DFT results

Within RPBE ΔSCF on r2SCAN+rVV10 geometries, a Co atom (in C12H9Co2O6; bonded to 5 C) of reacted dicobalt hexacarbonyl tert-butylacetylene (split into C12H9Co2O6 (on O and Ru) and H (on Ru)) on Ru(0001), with a quarter layer of O in hcp hollows (2×2) (coverage 0.57 per nm²) (remark: its lab check passed, but had no case like this; its calibration, in a metal, may not carry over; other products may be lower; less sure for a transition metal in a compound) is found to have a Co 2p3/2 BE (vs. E_F, one-point calibration to experiment) of 779.17 eV.

Mo migration by the vacancy mechanism in HfB2 in P6/mmm (on Hf's site, paired with a vacancy of Hf) was studied in RPBE on r2SCAN geometries, where its magnetic moment of Mo at the transition state equals 0.88 μ_B.

Within harmonic transition-state theory on optB88-vdW//rev-vdW-DF2, MoO2Cl2* + Al* → MoO2Cl* + AlCl* over Mo(110) at an Al precoverage of 14.3 per nm² (1.12 nm² cell) (remark: the same calculation in rev-vdW-DF2 missed its lab check on clean surfaces' barriers; it may split as it lands; the barrier may be too low, as DFT didn't follow the whole path; may be too fast, as any rise to the separated fragments isn't counted) is found to have a log10 k_fwd (s⁻¹ per site, unit coverages) at 200 °C of 7.4, a log10 k_fwd (s⁻¹ per site, unit coverages) at 300 °C of 8.3 and a log10 k_fwd (s⁻¹ per site, unit coverages) at 400 °C of 9.0.

An O atom (of a hydroxyl; neighbours Ga at 1.90 Å (which has 4 O), Zn at 2.04 Å (4 O), Zn at 2.26 Å (5 O); H at 1.011 Å; 1.01 Å from the defect) at interstitial H (charge +1; as a hydroxyl; nearest metals Zn at 2.3 Å, Zn at 2.5 Å, Ga at 2.6 Å, Zn at 2.8 Å and Zn at 2.9 Å) in amorphous Ga-Zn-O with Ga:Zn = 1:2 was studied in r2SCAN ΔSCF (remark: a learned potential made the glass; without the cell's charged background, about 0.2 eV higher per unit of positive charge), where its O 1s BE shift vs. mean O BE of the defect-free film equals 1.08 eV.

Within rev-vdW-DF2, the dissociation of adsorbed CoCl2 into adsorbed CoCl and Cl on CH3-precovered Co/Si-terminated CoSi(100) (6.8 CH3/nm²) (1.17 nm² cell) (remark: the barrier may be too high, as the path starts above the reactants' lowest state; the layer rearranges into a higher form than its reference, and a lower one may exist) is found to have a length of the breaking Co-Cl bond in the transition state of 2.96 angstrom, a TS imaginary mode frequency with a frozen slab (absolute value) of 72 cm-1, a q_ads(TS), net Bader charge of -0.89 e and a ZPE difference between transition state and initial state of -0.03 eV.

A Si atom (in SiH3; bonded to 3 H, and to N of the surface) of the adsorbed product of the step SiH3(NSi2H6) → SiH3* + NSi2H6* on clean (100)-oriented TiN surface (coverage 0.86 per nm²) was studied in RPBE ΔSCF on r2SCAN+rVV10 geometries (remark: not checked against measurements; the program warned about the relaxation's electronic state; the product may have lower forms), where its ΔBE(Si 2p3/2) vs. Si bonded to 3 H and N in SiH3(NSi2H6)(g) (adsorbate-free surface work function added) equals -2.79 eV.

a Si dangling bond (backed by three N) with added H near the interface of Si3N4 on the polar faces of GaN (5.1 Å into the amorphous Si3N4 from interface 2, the N face, (000-1), of GaN against Si3N4) was studied in hybrid DFT (HSE06) (remark: one site in one model; shallow levels aren't counted; a lower structure may be missing; a form with H as a separate proton is probably lower), where its lowest-energy charge state over the entire GaN bandgap equals 0.00 e.

the wet-etch step in which aqueous NH2OH, reacting through its O, breaks the Ta-O bond of TaO(OH)2-OTaO(OH)2 (cluster model for Ta2O5) (3 further explicit waters, etchant at 1 mol/L, a path on which the metal first binds the new group) was studied in LC-ωPBE-D3(BJ)/SMD//B3LYP-D4 (remark: this method missed its lab check; includes the metal's uptake of water; the metal may hold too few waters; forms with a further bridge, which can be much lower, were left out), where its Gibbs free energy change from the separated reactants to the product complex at 25 °C equals -58.9 kJ/mol.

Within RPBE-D3(0) on r2SCAN+rVV10 geometries, one NH3 molecule on free-standing monolayer h-BN with a 13-atom hole (the three rings about one B) whose 9 rim atoms each carry one H (remark: r2SCAN+rVV10 missed its lab check on the few such cases measured) is found to have a physisorption energy E_phys (negative if exothermic) of -0.320 eV.

Within r2SCAN ΔSCF on r2SCAN+rVV10 geometries, an N atom (in C4H12N2Si; bonded to 2 C and Si; N-C 1.38 to 1.45 Å, N-Si 1.75 Å) of the adsorbed product of the step N-SiH(NMe2)2* + H → N-SiH(NMe2)(NMeCH2)* + H2 (earlier: SiH(NMe2)3 binds at N-H and loses NMe2 as HNMe2) on β-Si3N4(0001) with 6.0 NH2 and 6.0 NH per nm² (coverage 0.67 per nm²) (remark: its lab check passed, but had no case like this; the product may have lower forms) is found to have a N 1s binding energy (referenced to the vacuum level of the adsorbate-free surface, calibrated to one measured line) of 403.02 eV, a N 1s binding energy shift relative to the substrate peak of 2.60 eV, a N 1s initial-state shift vs. the substrate line of 1.90 eV and a N 1s core-level shift from the substrate line (final-state part only) of 0.70 eV.

Within HSE06+D3(BJ), interstitial H near the interface of amorphous HfO2 on monolayer WSe2 (0.4 Å into the monolayer WSe2 from interface 2, bonded to 1 O at charge +1, bonded to 1 Hf at charge -1) (remark: one site in one model) is found to have a net spin magnetic moment in charge state -1 of 0.00 μ_B, a shortest bond length of the H atom, to Hf, charge state -1 of 1.859 angstrom and a net atomic charge on the H atom from IAO population analysis, charge state -1 of -0.31 e.

Within HISS, the complex formed by an O-site vacancy and substitutional Ga on the Hf site (VO–GaHf) in ordered Hf0.5Zr0.5O2 in Pc, #7 (on the O site with 2 Hf + 1 Zr neighbours at a mean 2.11 Å, net spin 0 μB at charge +1 and 1 μB at charge 0, in a metastable form at charge +1) (remark: one charge is never the lowest (negative U); the host also self-traps holes; such values missed their lab check) is found to have a vertical photoluminescence energy for hole capture at charge 0 of 3.14 eV and an optical ionization energy (vertical) for hole detrapping from charge +1 of 6.06 eV.